Calculated properties

At the r²SCAN level, NiRhSn4 [P4/mmm] shows a net spin moment of 0.0 μB per atom.

At the r²SCAN level, monoclinic AsSb3Sn2Zn2 [C2, monoclinic] shows a formation enthalpy of -0.1 eV/atom.